Calculated properties

crystal; space group; case; theory; remark; result
4H-SiC; P63mc; Ge on Si's site next to O on C's site, 4H polytype, charge +1, spin 1/2, on the hexagonal site of C and the quasi-cubic site of Si, about Cs symmetry, nucleus: O with 3 Si at 1.83 to 1.85 Å, part of the defect, 2.56 Å from the atom with the most spin; HSE06; -; atomic p spin population ρp (PAW sphere) 0.056 electrons
initially bare Si(111)-(2×2) adatom–rest-atom surface after adsorption of 3.9 HCl per nm²; -; 1.53 nm^2 surface supercell; HSE06//r²SCAN+rVV10; "a rebuilt layer, which a real surface needn't reach; r2SCAN+rVV10 missed its lab check on level shifts"; change in vacuum level on surface modification, aligned to the potential in the slab interior 0.44 eV